Calculated properties

- wurtzite gallium(III) arsenide(10$\bar{1}$0) surface (P6$_{3}$mc), 10.4-Å-thick slab: LDA (remark: doubtful: it includes the strain energy of another functional's geometry) E$_{surf}$ 0.69 J/m2; vs measured: GaAs (zinc-blende, F-43m): surface energy = 0.86 J/m² ((110) face)
- TiCoPtAl (Pmmm): PBEsol cell parameter a 3.494 Å, b lattice parameter 3.848 Å, length of lattice vector c 4.015 Å
- cadmium germanium nitride, film with its surfaces parallel to the (11$\bar{2}$0) planes, thickness: approx. 8 Å, indexing: ordered cell, substitution: Zn for outermost Cd: HSEsol (remark: doubtful: the step to a band edge, which was taken from another method's bands, may not hold here) calculated electronic band gap 0.68 eV
- zirconium(IV) nitride (I$\bar{4}$3d), neutral Li interstitial (Li$_{i}$), in the zirconium-rich limit, using a cell of 28 atoms: PET-OMat-S (machine-learned potential) E$_{form}$ 0.48 eV
- 2H-aluminium phosphide, substitutional Ge on the P site (Ge$_{P}$), substitution level 1/18: PBEsol substitution energy E$_{sub}$ 2.44 eV
- InGaAlN3 (Cm): PBEsol minimum interatomic distance 1.879 Å
- orthorhombic platinum silicide (Pnma), substitutional Ge on the Si site (Ge$_{Si}$), doped with 25% germanium: WC electronic density of states near the Fermi level (within about 0.4 eV) 0.246 states/eV per atom
- ordered Ga$_{0.6}$Al$_{0.4}$As$_{0.8}$Sb$_{0.2}$ (R3m): PET-OMAD-S (machine-learned potential) formation enthalpy -0.30 eV atom⁻¹